{"compound": "cubic Ir2FeSn", "space_group": "Fm-3m", "method": "DFT (PBEsol)", "formation energy [eV/atom]": 0.08}
{"compound": "Li4FeAl3O8", "space_group": "R-3m", "method": "PBE+U", "formation energy [eV/atom]": -2.79}
{"compound": "orthorhombic TiGeO4", "space_group": "Cmmm", "method": "DFT (LDA)", "remark": "doubtful: it includes the strain energy of another functional's geometry", "formation energy [eV/atom]": -2.85}
{"compound": "monoclinic ZrPt2CoSi4", "space_group": "Pm", "method": "PET-OMat-S (machine-learned potential)", "formation energy [eV/atom]": -0.55}